First-principles data

At the DFT (PBEsol) level, a La_V center (site 3 of 3) in pentavanadium octasulfide (V5S8) (C2/m) (1-in-10 replacement) (remark: doubtful: it relaxed to a cell whose proportions differ from the given one's by over 8%) shows an average DOS within approximately ±0.4 eV of the Fermi level of 0.663 states/eV per atom, a spin polarization ratio near the Fermi energy of 14.37 %, a total spin moment per cell of 1.909 Bohr magnetons and a maximum site-projected spin moment of 1.454 Bohr magnetons.

At the HSE06 hybrid DFT level, a Va_Ru^0 center in Sc3RuAg2 (P4/mmm) (24 atoms/cell) shows an average DOS within approximately ±0.4 eV of the Fermi level of 0.546 states/eV per atom.

According to r2SCAN-L, an In_Au^0 center in AuAg2In (P-3m1) (36 atoms/cell) (remark: doubtful) has an average DOS within approximately ±0.4 eV of the Fermi level of 0.321 states/eV per atom.

According to HSE06 hybrid DFT, a Ge_Fe center in L21 Co2FeSi (1-in-8 replacement) has an average DOS within approximately ±0.4 eV of the Fermi level of 0.114 states/eV per atom, a spin polarization ratio near the Fermi energy of 99.64 %, a total spin moment per cell of 44 Bohr magnetons and a maximum site-projected spin moment of 3.319 Bohr magnetons.

According to rev-vdW-DF2, a Ti_Hf center (13-fold site) in Hf4RhZn (P4/mmm) (1-in-16 replacement) has an average DOS within approximately ±0.4 eV of the Fermi level of 0.652 states/eV per atom.

According to DFT (PBEsol), YScIr6B (F-43m) has an average DOS within approximately ±0.4 eV of the Fermi level of 0.493 states/eV per atom, a Voigt–Reuss–Hill shear modulus of 135.6 GPa, an E_VRH of 346.3 GPa, a max. Γ phonon freq. (computed cell) of 652.8 cm⁻¹, an energy of mixing ΔE_mix (reference states: Sc2Ir6B and Y2Ir6B, both in space group Fm-3m) of 11.34 meV atom⁻¹ and a ν (Hill average) of 0.277.

At the HSE06 hybrid DFT level, a Zn_Ni center in HfNiSi2 (P4/nmm) (1-in-8 replacement) shows an average DOS within approximately ±0.4 eV of the Fermi level of 0.411 states/eV per atom.

According to r2SCAN meta-GGA, Mg2GaGe (P21/m) has an average DOS within approximately ±0.4 eV of the Fermi level of 0.206 states/eV per atom.

According to HSE06 hybrid DFT, a Ta_Zr^0 center in ZrTa2 (Fd-3m) (24 atoms/cell) has an average DOS within approximately ±0.4 eV of the Fermi level of 1.611 states/eV per atom.

According to DFT (PBEsol), a P_Si center (site 9 of 10) in Sn3GeSi10 (Cm) (1-in-50 replacement) has an average DOS within approximately ±0.4 eV of the Fermi level of 0.171 states/eV per atom.

According to optB88-vdW, a Va_Ag^0 center in Pd2AgSn (P4/mmm) (32 atoms/cell) has an average DOS within approximately ±0.4 eV of the Fermi level of 0.456 states/eV per atom.

At the optB86b-vdW level, Sn2CdS3 (I4/mmm) shows an average DOS within approximately ±0.4 eV of the Fermi level of 0.080 states/eV per atom.

According to r2SCAN meta-GGA, TiMn2Ge (Fm-3m) (remark: doubtful) has an average DOS within approximately ±0.4 eV of the Fermi level of 0.581 states/eV per atom, a spin polarization ratio near the Fermi energy of -12.90 % and a maximum site-projected spin moment of 3.189 Bohr magnetons.

At the SCAN+rVV10 level, Hf3TaRu4 (P4/mmm) shows an average DOS within approximately ±0.4 eV of the Fermi level of 0.606 states/eV per atom.

At the r2SCAN meta-GGA level, a Ge_In center (next to 3 Ag, 12 Cu and 1 In) in AgCu8In3 (P3m1) (1-in-9 replacement) shows an average DOS within approximately ±0.4 eV of the Fermi level of 0.295 states/eV per atom.

At the SOGGA level, a Ni_Pd center in HfZr2Pd (P4/mmm) (1-in-8 replacement) shows an average DOS within approximately ±0.4 eV of the Fermi level of 0.964 states/eV per atom.

At the r2SCAN meta-GGA level, a Nb_Zr center in Hf2ZrC3 (P-3m1) (x_Nb = 25%) shows an average DOS within approximately ±0.4 eV of the Fermi level of 0.166 states/eV per atom.

At the HSE06 hybrid DFT level, Sc4Rh2PtGa (R-3m) shows an average DOS within approximately ±0.4 eV of the Fermi level of 0.380 states/eV per atom.

According to DFT (PBEsol), Fe substituting for Mn in MnPt7 (I4/mmm) (1 in 4) has an average DOS within approximately ±0.4 eV of the Fermi level of 1.109 states/eV per atom, a spin polarization ratio near the Fermi energy of 6.86 % and a maximum site-projected spin moment of 3.937 Bohr magnetons.

At the DFT (PBEsol) level, a Va_Se^0 center (site 1 of 2) in ordered InGaS1.5Se1.5 (C2) (30 atoms/cell) shows an average DOS within approximately ±0.4 eV of the Fermi level of 0.270 states/eV per atom.

According to HSE06 hybrid DFT, V substituting for Sc (next to 3 Se) in Sc7Co2Se2 (Imm2) (1 in 21) has an average DOS within approximately ±0.4 eV of the Fermi level of 0.400 states/eV per atom, a spin polarization ratio near the Fermi energy of -1.92 %, a total spin moment per cell of 0.339 Bohr magnetons and a maximum site-projected spin moment of 2.627 Bohr magnetons.

At the SCAN+rVV10 level, Mg9AgIn2 (P4/mmm) shows an average DOS within approximately ±0.4 eV of the Fermi level of 0.391 states/eV per atom.

According to r2SCAN+rVV10, Ni substituting for Ge (site 1 of 2) in Y8Ge5Te (I-4) (1 in 10) has an average DOS within approximately ±0.4 eV of the Fermi level of 0.563 states/eV per atom.

According to BEEF-vdW, a Va_Cu^0 center in Ti5Cu2Al3 (P-1) (30 atoms/cell) has an average DOS within approximately ±0.4 eV of the Fermi level of 0.994 states/eV per atom.

According to HSE06 hybrid DFT, a neutral Pd vacancy (site 2 of 3) in Ca4RhPd3 (P4/mmm) (32-atom cell) has an average DOS within approximately ±0.4 eV of the Fermi level of 0.309 states/eV per atom.

According to HSE06 hybrid DFT, a Pd_Y^0 center in Y2Pd2Ga3 (C2/m) (28 atoms/cell) has an average DOS within approximately ±0.4 eV of the Fermi level of 0.393 states/eV per atom.

According to WC, a Va_Pt^0 center (site 1 of 3) in Pt5Cu3 (R-3m) (32 atoms/cell) has an average DOS within approximately ±0.4 eV of the Fermi level of 0.809 states/eV per atom.

At the HSE06 hybrid DFT level, a Hg_Ga center in MnGaGe (P4/nmm) (1-in-8 replacement) shows an average DOS within approximately ±0.4 eV of the Fermi level of 0.256 states/eV per atom, a spin polarization ratio near the Fermi energy of -0.21 %, a total spin moment per cell of 29.9 Bohr magnetons and a maximum site-projected spin moment of 4.035 Bohr magnetons.

At the DFT-LDA level, Mn2CoPtNi8 (P2/m) shows an average DOS within approximately ±0.4 eV of the Fermi level of 1.482 states/eV per atom, a spin polarization ratio near the Fermi energy of -12.71 % and a maximum site-projected spin moment of 3.075 Bohr magnetons.

At the r2SCAN meta-GGA level, an O_i^0 center in AuAg12Sn6 (R-3) (38 atoms/cell) shows an average DOS within approximately ±0.4 eV of the Fermi level of 0.318 states/eV per atom.

At the DFT (PBEsol) level, a Si_Ge center in CaPtGe (P31m) (1-in-9 replacement) shows an average DOS within approximately ±0.4 eV of the Fermi level of 0.444 states/eV per atom.

According to v2-sregTM, a Bi_Si center (5-fold site) in BaPdSi3 (I4mm) (1-in-15 replacement) has an average DOS within approximately ±0.4 eV of the Fermi level of 0.338 states/eV per atom.